Within rev-vdW-DF2, Fe4STe3 [P4mm] (+4.5% (001) biaxial strain, out-of-plane dimension fixed) is found to have a strain energy of 34.88 meV per atom and an average in-plane stress (tensile positive) of 5.703 GPa.
Within r2SCAN, In2BiS [P4/mmm] is found to have a mass per unit volume of 7.298 g/cm3, an average nearest-neighbor distance ⟨dNN⟩ of 2.972 Å, a cell parameter a of 4.245 Å, a c of 5.944 Å and an average distance from the S site to its 6 nearest neighbors of 2.992 Å.
TaPt7 [C2/m] was studied in r2SCAN-L, where its density of states within about 0.2 eV of the Fermi energy equals 0.729 states/eV per atom.
Within G0W0+BSE, SrCl2 [P63/mmc] is found to have a refractive index n at 589 nm with electron-hole interaction of 1.899. As measured, SrCl2 (Fm-3m) has a refractive index of 1.6.
Ti4AlGeC2 [P-6m2] was studied in PET-OMat-S (machine-learned potential), where its atomic volume equals 13.7 A^3/atom.
Within r2SCAN+D3(BJ), Hf2Sn3S6Se4 [P3m1] (external pressure of 1 GPa) is found to have a theoretical band gap Eg of 0.98 eV.
Within HSE06+D3(BJ), C16H12N8O2 [P-1] is found to have an atomic volume of 9.7 A^3/atom.
Pb3GeO [Pm-3m] was studied in PBEsol (remark: doubtful), where its density of states within about 0.2 eV of the Fermi energy equals 0.266 states/eV per atom.
Fe7Pt [Pmmm] was studied in HSE06, where its E_form equals -0.18 eV atom⁻¹.
HfZrCdC [Amm2] (shear strain of +1.12% between the [100] and [010] directions) was studied in r2SCAN, where its density of states within about 0.2 eV of the Fermi energy equals 0.334 states/eV per atom, its strain energy equals 0.665 meV per atom and its shear stress σs equals 1.098 GPa.
Within PBEsol, Mn4Pd3Ni [I4/mmm] is found to have an atomic volume of 13.8 A^3/atom.
FeCoAl [I4mm] was studied in BEEF-vdW, where its density of states within about 0.2 eV of the Fermi energy equals 0.660 states/eV per atom, its mean Fermi speed equals 3.480 10⁵ m/s, its DOS spin polarization near EF equals -35.14 % and its largest local spin magnetic moment μ_spin equals 2.300 Bohr magnetons.
Cu6MoO8 [Pm-3] (-2.4% uniaxial strain along [110]) was studied in r2SCAN, where its atomic volume equals 10.8 A^3/atom.
Within PBEsol, Cs2O [Pnma] is found to have an E_form of -0.99 eV atom⁻¹. When Cs2O (R-3m) is measured, the formation enthalpy is -82.1 kcal/mol (298 K).
Within PET-OMAD-S (machine-learned potential), Pb2SnSiP4 [I-4] is found to have a lowest ω_opt(Γ) (< 0 if imaginary) of 26.48 cm^-1.
CsCaI3 [Cmcm] (using the CsPbI3 cell parameters) was studied in GW (G0W0 from r2SCAN), where its theoretical smallest valence-to-conduction band gap at the same k-point equals 6.116 eV.
Zr4NO [I41md] (-3% [001] uniaxial strain, lateral dimensions fixed) was studied in r2SCAN, where its average nearest-neighbor distance ⟨dNN⟩ equals 2.234 Å, its min. N–1NN distance equals 2.232 Å and its maximum first-shell N–neighbour separation r_max equals 2.248 Å.
AlSn2TaO6 [Fm-3m] was studied in PBEsol, where its atomic volume equals 11.8 A^3/atom.
Sc4SbS2 [Cmcm] was studied in HSE06, where its E_form equals -1.56 eV atom⁻¹.
Within MACE-MPA-0 (machine-learned potential), MgLa2SiO6 [R-3] is found to have a shear modulus (VRH average) of 87.98 GPa, a modulus of elasticity (Hill average) of 225.1 GPa, a second-order elastic constant C11 of 283.3 GPa, a second-order elastic constant C12 of 124.3 GPa, a second-order elastic constant C13 of 96.74 GPa and a second-order elastic constant C33 of 328.1 GPa.
Hf2RuPdP2 [Ama2] was studied in r2SCAN, where its harmonic mean of the directional hole effective masses equals 0.424 m_0 and its energy per atom referenced to the I-42d atomic arrangement equals 5.262 meV per atom.
Rh6Pt [C2/m] was studied in GFN1-xTB (tight binding), where its shear modulus (VRH average) equals 64.73 GPa, its modulus of elasticity (Hill average) equals 173.3 GPa, its νH equals 0.339, its longitudinal wave speed cL in a polycrystal equals 4.508 km/s, its speed of sound (shear waves, polycrystal) equals 2.226 km/s and its Debye characteristic temperature from elastic data equals 303.4 K.
Within r2SCAN, IrAsTe [Pmn21] (remark: doubtful: the gap is so narrow that the bands may be inverted) is found to have a me* of 0.39 m_0.
Within r2SCAN, MnFeCo4Ga2 [R3m] (+3.6% (11-20) biaxial strain, out-of-plane dimension fixed) is found to have a density of states within about 0.4 eV of the Fermi energy of 0.738 states/eV per atom, a DOS spin polarization near EF of -36.06 %, a largest local spin magnetic moment μ_spin of 3.368 Bohr magnetons, a strain energy of 37.66 meV per atom and an average in-plane stress (tensile positive) of 12.89 GPa.
Within PBEsol, PbAl2SnO6 [Amm2] is found to have a theoretical smallest valence-to-conduction band gap at the same k-point of 1.521 eV.
Pt3Ag [Pmm2] was studied in LDA (remark: doubtful: it includes the strain energy of another functional's geometry), where its E_form equals 0.06 eV atom⁻¹.
Mo3Rh2Cu3 [R32] was studied in r2SCAN-L (remark: doubtful: it includes the strain energy of another functional's geometry), where its E_form equals 0.17 eV atom⁻¹.
Within GW (G0W0 from PBEsol), 4H-GeC (-4.5% [0001] uniaxial strain, lateral dimensions fixed) is found to have a theoretical band gap Eg of 2.46 eV.
Cr2Au3Cu [P4/mmm] (on the lattice of Cr2Co3Cu) was studied in PBEsol, where its net spin moment equals 0.00 μ_B/atom.
Within PBEsol, TiMn2P2 [I4/mmm] is found to have a density of states within about 0.2 eV of the Fermi energy of 0.981 states/eV per atom.
CeCoSi [P4/nmm] (+1.5% [001] uniaxial strain, lateral dimensions fixed) was studied in PBEsol, where its average nearest-neighbor distance ⟨dNN⟩ equals 2.525 Å, its min. Si–1NN distance equals 2.310 Å and its maximum first-shell Si–neighbour separation r_max equals 2.310 Å.
Ca2MgGeN [P4/mmm] was studied in PBEsol, where its atomic volume equals 19.4 A^3/atom.